Computed values

SrMgO2 (Pnma); diffusion Monte Carlo on cohesion (with LDA's fixed nodes, against r²SCAN); DMC correction to the cohesive energy -0.11 eV/atom
BeAl2SiN4 (I-4); diffusion Monte Carlo on cohesion (with LDA's fixed nodes, against r²SCAN); DMC correction to the cohesive energy 0.00 eV/atom
K3BS3 (P21/c); diffusion Monte Carlo on cohesion (with LDA's fixed nodes, against r²SCAN); DMC correction to the cohesive energy 0.00 eV/atom
LiSrAs (Pnma); diffusion Monte Carlo on cohesion (with LDA's fixed nodes, against r²SCAN); DMC correction to the cohesive energy -0.07 eV/atom
beta-triboron silicide; diffusion Monte Carlo on cohesion (with LDA's fixed nodes, against r²SCAN); DMC correction to the cohesive energy -0.13 eV/atom
LiSiB (P6_3mc); diffusion Monte Carlo on cohesion (with LDA's fixed nodes, against r²SCAN); DMC correction to the cohesive energy -0.09 eV/atom
As2O5 (diarsenic pentoxide) (P2_12_12_1); diffusion Monte Carlo on cohesion (with LDA's fixed nodes, against r²SCAN); DMC correction to the cohesive energy 0.05 eV/atom
B4C (tetraboron carbide) (Cm); diffusion Monte Carlo on cohesion (with LDA's fixed nodes, against r²SCAN); DMC correction to the cohesive energy -0.11 eV/atom
chondrodite Mg5Si2O8F2; diffusion Monte Carlo on cohesion (with LDA's fixed nodes, against r²SCAN); DMC correction to the cohesive energy -0.03 eV/atom
CaMg2N2 (P-3m1); diffusion Monte Carlo on cohesion (with LDA's fixed nodes, against r²SCAN); DMC correction to the cohesive energy -0.14 eV/atom
Li2SiS3 (Cmc21); diffusion Monte Carlo on cohesion (with LDA's fixed nodes, against r²SCAN); DMC correction to the cohesive energy 0.04 eV/atom
Ca2ZrO4 (Pbam); diffusion Monte Carlo on cohesion (with LDA's fixed nodes, against r²SCAN); DMC correction to the cohesive energy 0.00 eV/atom
NaPO3 (sodium metaphosphate) (P-1); diffusion Monte Carlo on cohesion (with LDA's fixed nodes, against r²SCAN); DMC correction to the cohesive energy -0.01 eV/atom
Sr3Al2O6 (tristrontium aluminate) (I4/mmm); diffusion Monte Carlo on cohesion (with LDA's fixed nodes, against r²SCAN); DMC correction to the cohesive energy -0.02 eV/atom
BaSi7P10 (P1); diffusion Monte Carlo on cohesion (with LDA's fixed nodes, against r²SCAN); DMC correction to the cohesive energy -0.03 eV/atom
wurtzite aluminium nitride; diffusion Monte Carlo on cohesion (with LDA's fixed nodes, against r²SCAN); DMC correction to the cohesive energy 0.01 eV/atom
monoclinic Y2O3 (C2/m); diffusion Monte Carlo on cohesion (with LDA's fixed nodes, against r²SCAN); DMC correction to the cohesive energy 0.10 eV/atom
monoclinic lithium boronitride; diffusion Monte Carlo on cohesion (with LDA's fixed nodes, against r²SCAN); DMC correction to the cohesive energy -0.01 eV/atom
beta-distrontium silicate (P2_1/c); diffusion Monte Carlo on cohesion (with LDA's fixed nodes, against r²SCAN); DMC correction to the cohesive energy -0.03 eV/atom
MgB2O4 (C2/c); diffusion Monte Carlo on cohesion (with LDA's fixed nodes, against r²SCAN+rVV10); DMC correction to the cohesive energy -0.13 eV/atom
SiAs4Se8 (F-43m); diffusion Monte Carlo on cohesion (with LDA's fixed nodes, against r²SCAN+rVV10); DMC correction to the cohesive energy -0.24 eV/atom
NaSrAs (P-62m); diffusion Monte Carlo on cohesion (with LDA's fixed nodes, against r²SCAN); DMC correction to the cohesive energy -0.07 eV/atom
Al2CS (R-3m); diffusion Monte Carlo on cohesion (with LDA's fixed nodes, against r²SCAN); DMC correction to the cohesive energy 0.00 eV/atom
BaSeF (C2/m); diffusion Monte Carlo on cohesion (with LDA's fixed nodes, against r²SCAN+rVV10); DMC correction to the cohesive energy -0.15 eV/atom
Ba2H3Br (P-3m1); diffusion Monte Carlo on cohesion (with LDA's fixed nodes, against r²SCAN); DMC correction to the cohesive energy 0.09 eV/atom
paraelectric barium aluminum oxide; diffusion Monte Carlo on cohesion (with LDA's fixed nodes, against r²SCAN); DMC correction to the cohesive energy -0.01 eV/atom
strontium acetylide-I; diffusion Monte Carlo on cohesion (with LDA's fixed nodes, against r²SCAN); DMC correction to the cohesive energy -0.02 eV/atom
RbTe4 (P2_1/c); diffusion Monte Carlo on cohesion (with LDA's fixed nodes, against r²SCAN+rVV10); DMC correction to the cohesive energy -0.13 eV/atom
YAlO3 (Pnma); diffusion Monte Carlo on cohesion (with LDA's fixed nodes, against r²SCAN); DMC correction to the cohesive energy 0.05 eV/atom
Cs2BeO2 (P2_1/c); diffusion Monte Carlo on cohesion (with LDA's fixed nodes, against r²SCAN); DMC correction to the cohesive energy -0.08 eV/atom
wurtzite beryllium monoxide (P6_3mc); diffusion Monte Carlo on cohesion (with LDA's fixed nodes, against r²SCAN); DMC correction to the cohesive energy -0.18 eV/atom
SrAl2As2O7 (R-3); diffusion Monte Carlo on cohesion (with LDA's fixed nodes, against r²SCAN); DMC correction to the cohesive energy 0.03 eV/atom